{"compound": "Ag6In8BiSb", "space_group": "Cm", "method": "DFT-PBEsol", "mean Sb–neighbor distance (5 nearest neighbors) [Å]": 2.898, "mean Bi–neighbor distance (5 nearest neighbors) [Å]": 3.059}
{"compound": "Li4Bi2NbSbO12", "space_group": "Imm2", "method": "DFT-PBE", "mean Sb–neighbor distance (5 nearest neighbors) [Å]": 1.990}